Relaxed structures from a DFT study of CCHCHCHC adsorbed on Al/Ir-terminated IrAl(110) precovered with 15.6 Al per nm²

They can include metastable forms and reference structures, such as a clean host or a free molecule. Learned potentials proposed many of the starting structures, and made any amorphous part.

A slab (Al48C5H3Ir32), relaxed in rev-vdW-DF2 with the first 32 atoms held:
88
Lattice="10.4141 0 0 -3.4714 9.8185 0 0 0 25" pbc="T T F"
Ir 0.868 1.227 6
Al 3.471 1.227 6
Ir 6.075 1.227 6
Al 8.678 1.227 6
Al 0 3.682 6
Ir 2.603 3.682 6
Al 5.207 3.682 6
Ir 7.81 3.682 6
Ir -0.868 6.136 6
Al 1.736 6.136 6
Ir 4.339 6.136 6
Al 6.943 6.136 6
Al -1.736 8.591 6
Ir 0.868 8.591 6
Al 3.471 8.591 6
Ir 6.075 8.591 6
Al 0 0 8.126
Ir 2.603 0 8.126
Al 5.207 0 8.126
Ir 7.81 0 8.126
Ir -0.868 2.455 8.126
Al 1.736 2.455 8.126
Ir 4.339 2.455 8.126
Al 6.943 2.455 8.126
Al -1.736 4.909 8.126
Ir 0.868 4.909 8.126
Al 3.471 4.909 8.126
Ir 6.075 4.909 8.126
Ir -2.603 7.364 8.126
Al 0 7.364 8.126
Ir 2.603 7.364 8.126
Al 5.207 7.364 8.126
Ir 0.853 1.238 10.232
Ir 6.057 1.216 10.229
Ir 7.794 3.693 10.25
Ir 4.325 6.146 10.246
Ir -0.864 6.157 10.229
Al 3.44 1.235 10.271
Al 8.676 1.269 10.319
Al -0.04 3.67 10.319
Ir 2.575 3.674 10.261
Al 5.17 3.689 10.261
Al 1.722 6.138 10.278
Al 6.924 6.169 10.261
Al -1.754 8.618 10.271
Ir 0.856 8.599 10.253
Al 3.465 8.603 10.278
Ir 6.073 8.621 10.261
Al 5.136 0.024 12.33
Al 6.802 2.431 12.257
Al 3.401 4.932 12.34
Al -1.76 5.05 12.256
Al -0.046 7.423 12.33
Al 5.162 7.422 12.34
Al 10.3 0.188 12.364
Al 1.52 2.5 12.364
Ir 7.78 0.014 12.524
Ir 2.528 0.053 12.471
Ir 4.268 2.473 12.491
Ir 0.844 4.934 12.524
Ir 6.01 4.955 12.458
Ir 2.606 7.362 12.484
Ir 7.77 7.425 12.491
Ir 9.174 2.718 13.077
Al 7.367 3.995 14.337
Al 4.756 4.005 14.573
Al 6.487 6.454 14.573
Al 1.24 6.63 14.592
Al 2.841 8.894 14.592
Al 2.599 1.667 14.667
Al -2.441 9.268 14.668
Al 5.091 1.416 14.782
Al 7.787 1.428 14.83
Al -0.487 4.457 14.83
Al -1.374 7.002 14.783
Al 0.156 9.094 14.798
Al 2.065 4.191 14.928
Al 5.416 8.928 14.928
Al 3.82 6.503 14.998
Al -0.009 1.849 15.145
C 6.266 2.832 15.563
C 8.096 5.422 15.564
C 6.752 2.873 16.933
C 8.216 4.952 16.934
C 7.605 3.827 17.51
H 6.425 2.078 17.617
H -1.562 5.528 17.62
H 7.844 3.658 18.565

A slab (Al48C5H3Ir32), relaxed in rev-vdW-DF2 with the first 32 atoms held:
88
Lattice="10.4141 0 0 -3.4714 9.8185 0 0 0 25" pbc="T T F"
Ir 0.868 1.227 6
Al 3.471 1.227 6
Ir 6.075 1.227 6
Al 8.678 1.227 6
Al 0 3.682 6
Ir 2.603 3.682 6
Al 5.207 3.682 6
Ir 7.81 3.682 6
Ir -0.868 6.136 6
Al 1.736 6.136 6
Ir 4.339 6.136 6
Al 6.943 6.136 6
Al -1.736 8.591 6
Ir 0.868 8.591 6
Al 3.471 8.591 6
Ir 6.075 8.591 6
Al 0 0 8.126
Ir 2.603 0 8.126
Al 5.207 0 8.126
Ir 7.81 0 8.126
Ir -0.868 2.455 8.126
Al 1.736 2.455 8.126
Ir 4.339 2.455 8.126
Al 6.943 2.455 8.126
Al -1.736 4.909 8.126
Ir 0.868 4.909 8.126
Al 3.471 4.909 8.126
Ir 6.075 4.909 8.126
Ir -2.603 7.364 8.126
Al 0 7.364 8.126
Ir 2.603 7.364 8.126
Al 5.207 7.364 8.126
Ir 0.874 1.246 10.243
Ir 6.088 1.232 10.237
Ir 4.324 6.119 10.228
Ir 0.867 8.578 10.239
Al 3.465 8.588 10.245
Ir 6.073 8.606 10.24
Al 3.477 1.233 10.255
Al 8.69 1.25 10.256
Al -0.01 3.695 10.294
Ir 2.594 3.68 10.264
Al 5.194 3.684 10.277
Ir 7.812 3.689 10.258
Ir -0.882 6.14 10.265
Al 1.709 6.127 10.271
Al 6.926 6.147 10.276
Al -1.746 8.586 10.28
Al 5.215 0.021 12.294
Al 0.049 0.076 12.33
Al 6.888 2.499 12.313
Al 3.419 4.925 12.347
Al 5.14 7.359 12.273
Al 1.702 2.47 12.355
Al 8.601 4.976 12.359
Al -0.054 7.354 12.403
Ir 2.583 7.374 12.415
Ir -0.811 9.791 12.409
Ir 4.387 9.817 12.434
Ir 4.339 2.442 12.486
Ir 9.519 2.456 12.524
Ir 0.815 4.912 12.504
Ir 6.031 4.946 12.468
Ir 7.718 7.408 12.502
Al 3.152 8.916 14.437
Al 8.048 1.575 14.525
Al -2.03 9.034 14.536
Al 5.768 8.975 14.543
Al 2.877 1.562 14.62
Al -0.815 4.068 14.643
Al 4.354 3.902 14.691
Al 3.084 6.314 14.749
Al 0.546 8.996 14.738
Al 1.727 4.005 14.842
Al 6.972 3.982 14.817
Al 5.76 6.212 14.78
Al 5.453 1.54 14.873
Al 0.271 1.69 14.945
Al -2.108 6.427 14.927
Al 0.534 6.371 14.984
C 4.454 7.691 15.525
C 9.2 0.683 15.868
C 4.585 7.827 16.98
C 8.992 0.35 17.203
H 4.325 6.95 17.59
C 4.993 8.936 17.697
H 9.334 1.043 17.987
H 4.958 8.84 18.786

A slab (Al48C5H3Ir32), relaxed in rev-vdW-DF2 with the first 32 atoms held:
88
Lattice="10.4141 0 0 -3.4714 9.8185 0 0 0 25" pbc="T T F"
Ir 0.868 1.227 6
Al 3.471 1.227 6
Ir 6.075 1.227 6
Al 8.678 1.227 6
Al 0 3.682 6
Ir 2.603 3.682 6
Al 5.207 3.682 6
Ir 7.81 3.682 6
Ir -0.868 6.136 6
Al 1.736 6.136 6
Ir 4.339 6.136 6
Al 6.943 6.136 6
Al -1.736 8.591 6
Ir 0.868 8.591 6
Al 3.471 8.591 6
Ir 6.075 8.591 6
Al 0 0 8.126
Ir 2.603 0 8.126
Al 5.207 0 8.126
Ir 7.81 0 8.126
Ir -0.868 2.455 8.126
Al 1.736 2.455 8.126
Ir 4.339 2.455 8.126
Al 6.943 2.455 8.126
Al -1.736 4.909 8.126
Ir 0.868 4.909 8.126
Al 3.471 4.909 8.126
Ir 6.075 4.909 8.126
Ir -2.603 7.364 8.126
Al 0 7.364 8.126
Ir 2.603 7.364 8.126
Al 5.207 7.364 8.126
Ir 0.864 1.209 10.222
Al -0.011 3.69 10.248
Ir 2.62 3.691 10.222
Ir 7.806 3.672 10.245
Ir -0.86 6.145 10.245
Ir 4.35 6.139 10.24
Ir 6.076 8.58 10.24
Al 3.465 1.232 10.292
Ir 6.056 1.232 10.272
Al 8.658 1.219 10.259
Al 5.205 3.677 10.283
Al 6.948 6.133 10.263
Al 1.737 6.158 10.259
Al -1.732 8.595 10.283
Ir 0.857 8.607 10.271
Al 3.46 8.599 10.282
Al 1.658 2.509 12.214
Al 3.466 4.94 12.315
Al 8.665 4.919 12.326
Al 5.193 7.374 12.337
Al 6.912 9.813 12.315
Al 5.154 0.038 12.405
Ir 9.542 2.45 12.419
Al 6.892 2.458 12.38
Ir 0.872 4.915 12.419
Al -0.02 7.411 12.38
Ir 2.577 0.065 12.548
Ir 4.268 2.458 12.55
Ir 6.1 4.884 12.458
Ir -2.571 7.348 12.458
Ir 2.608 7.359 12.451
Ir 4.345 9.817 12.451
Al 2.656 1.803 14.511
Al -0.398 3.965 14.458
Al 4.764 4.182 14.587
Al 6.398 6.523 14.62
Al -2.355 8.844 14.588
Al 2.829 9.046 14.626
Al -0.052 1.384 14.702
Al 7.867 1.532 14.711
Al 2.151 4.498 14.702
Al 1.177 6.8 14.71
Al 3.768 6.646 14.809
Al 5.405 8.96 14.808
Al 7.34 4.1 14.863
Al -1.419 6.444 14.863
Al 5.306 1.7 15.071
Al 0.166 9.161 15.069
C 1.118 2.893 15.475
C 3.63 1.119 16.052
C 1.198 2.838 16.938
C 3.226 1.405 17.356
H 0.415 3.396 17.471
C 2.112 2.193 17.753
H 3.812 0.997 18.196
H 1.957 2.307 18.829

A slab (Al48C5H3Ir32), relaxed in rev-vdW-DF2 with the first 32 atoms held:
88
Lattice="10.4141 0 0 -3.4714 9.8185 0 0 0 25" pbc="T T F"
Ir 0.868 1.227 6
Al 3.471 1.227 6
Ir 6.075 1.227 6
Al 8.678 1.227 6
Al 0 3.682 6
Ir 2.603 3.682 6
Al 5.207 3.682 6
Ir 7.81 3.682 6
Ir -0.868 6.136 6
Al 1.736 6.136 6
Ir 4.339 6.136 6
Al 6.943 6.136 6
Al -1.736 8.591 6
Ir 0.868 8.591 6
Al 3.471 8.591 6
Ir 6.075 8.591 6
Al 0 0 8.126
Ir 2.603 0 8.126
Al 5.207 0 8.126
Ir 7.81 0 8.126
Ir -0.868 2.455 8.126
Al 1.736 2.455 8.126
Ir 4.339 2.455 8.126
Al 6.943 2.455 8.126
Al -1.736 4.909 8.126
Ir 0.868 4.909 8.126
Al 3.471 4.909 8.126
Ir 6.075 4.909 8.126
Ir -2.603 7.364 8.126
Al 0 7.364 8.126
Ir 2.603 7.364 8.126
Al 5.207 7.364 8.126
Ir 6.072 1.216 10.249
Ir 7.804 3.667 10.238
Ir -0.856 6.147 10.238
Ir 4.334 6.124 10.24
Ir 0.877 8.597 10.249
Ir 6.085 8.6 10.24
Ir 0.857 1.242 10.257
Al 3.457 1.237 10.275
Al 8.676 1.232 10.289
Al -0.01 3.689 10.289
Ir 2.586 3.687 10.257
Al 5.187 3.669 10.251
Al 1.731 6.137 10.289
Al 6.941 6.137 10.252
Al -1.731 8.614 10.251
Al 3.472 8.591 10.271
Al 5.164 0.03 12.345
Al 6.908 2.438 12.328
Al 8.637 4.939 12.271
Al 0.004 7.401 12.329
Al 5.207 7.364 12.279
Al 10.375 0.041 12.362
Al 1.678 2.495 12.366
Al 3.419 4.933 12.361
Ir 6.075 4.895 12.425
Ir -2.59 7.368 12.425
Ir 2.569 0 12.455
Ir 4.327 2.487 12.455
Ir 9.51 2.5 12.533
Ir 0.814 4.929 12.533
Ir 2.65 7.355 12.489
Ir 4.363 9.777 12.488
Al 6.683 6.32 14.376
Al 7.984 1.49 14.641
Al 4.403 3.958 14.644
Al 1.257 6.704 14.641
Al 2.879 9.01 14.58
Al -2.265 9.256 14.645
Al 2.763 1.728 14.698
Al -0.735 4.199 14.702
Al 5.336 1.58 14.791
Al 6.892 3.8 14.774
Al -1.286 6.961 14.775
Al 0.289 9.171 14.791
Al 0.122 1.81 14.941
Al 1.804 4.191 14.938
Al 3.756 6.466 14.852
Al 5.569 9.03 14.855
C 8.104 5.314 15.52
C 5.474 7.173 15.652
C 7.875 5.467 16.953
C 5.785 6.951 17.032
H 8.565 4.965 17.644
C 6.85 6.197 17.575
H 5.131 7.41 17.79
H 6.882 6.18 18.669

A slab (Al48C5H3Ir32), relaxed in rev-vdW-DF2 with the first 32 atoms held:
88
Lattice="10.4141 0 0 -3.4714 9.8185 0 0 0 25" pbc="T T F"
Ir 0.868 1.227 6
Al 3.471 1.227 6
Ir 6.075 1.227 6
Al 8.678 1.227 6
Al 0 3.682 6
Ir 2.603 3.682 6
Al 5.207 3.682 6
Ir 7.81 3.682 6
Ir -0.868 6.136 6
Al 1.736 6.136 6
Ir 4.339 6.136 6
Al 6.943 6.136 6
Al -1.736 8.591 6
Ir 0.868 8.591 6
Al 3.471 8.591 6
Ir 6.075 8.591 6
Al 0 0 8.126
Ir 2.603 0 8.126
Al 5.207 0 8.126
Ir 7.81 0 8.126
Ir -0.868 2.455 8.126
Al 1.736 2.455 8.126
Ir 4.339 2.455 8.126
Al 6.943 2.455 8.126
Al -1.736 4.909 8.126
Ir 0.868 4.909 8.126
Al 3.471 4.909 8.126
Ir 6.075 4.909 8.126
Ir -2.603 7.364 8.126
Al 0 7.364 8.126
Ir 2.603 7.364 8.126
Al 5.207 7.364 8.126
Ir 0.851 1.226 10.236
Ir 6.068 1.225 10.249
Ir 2.607 3.69 10.235
Ir 7.808 3.673 10.238
Ir -0.862 6.147 10.242
Ir 4.349 6.14 10.245
Ir 0.863 8.593 10.247
Al 3.452 1.227 10.269
Al 8.654 1.223 10.276
Al -0.008 3.688 10.262
Al 5.207 3.681 10.277
Al 1.741 6.148 10.254
Al 6.948 6.146 10.259
Al -1.746 8.602 10.285
Al 3.466 8.599 10.287
Ir 6.067 8.589 10.256
Al 5.145 0.025 12.335
Al 10.356 0.026 12.335
Al 1.683 2.491 12.297
Al -1.737 4.934 12.315
Al 3.464 4.927 12.347
Al -0.039 7.414 12.348
Al 6.895 2.449 12.391
Ir 4.307 2.458 12.442
Ir 9.512 2.479 12.436
Ir 0.883 4.922 12.434
Ir 6.132 4.907 12.424
Al 5.175 7.381 12.354
Ir 2.552 0.04 12.474
Ir 7.769 0.005 12.497
Ir -2.598 7.366 12.482
Ir 2.586 7.352 12.452
Al -0.296 4.04 14.483
Al 4.908 4.143 14.496
Al 1.17 6.52 14.599
Al 6.375 6.529 14.648
Al 2.719 8.929 14.642
Al -0.302 1.435 14.722
Al -2.5 8.918 14.655
Al 5.056 1.539 14.794
Al 2.48 1.555 14.751
Al 2.335 4.203 14.82
Al 7.529 4.178 14.827
Al 3.739 6.534 14.77
Al -1.434 6.553 14.836
Al 0.083 9.004 14.814
Al 5.273 8.938 14.853
Al 7.608 1.484 14.971
C 0.952 2.804 15.57
C 3.843 2.927 15.731
C 1.143 2.719 17.015
C 3.614 3.046 17.131
H 0.244 2.574 17.63
C 2.342 2.858 17.712
H 4.448 3.278 17.807
H 2.281 2.848 18.804
